Simulation summary

With r2SCAN molecular dynamics, we obtain for the recoil ejection of Si from the surface of Si(111), with one F on each top Si atom (kick along the outward normal to the Si atom, which has 4 Si-Si bonds to the surface and lies 2.36 Å below the highest atom, 1.15 nm² cell at 0 K, one trajectory after a recoil of 13.01 eV) a vertical rise Δz of Si at 5.8 fs of 0.54 Å, a vertical rise Δz of Si at 12.03 fs of 1.07 Å, a vertical rise Δz of Si at 17.71 fs of 1.52 Å, a vertical rise Δz of Si at 25.49 fs of 2.05 Å, a vertical rise Δz of Si at 34.48 fs of 2.59 Å and a vertical rise Δz of Si at 42.85 fs of 3.03 Å.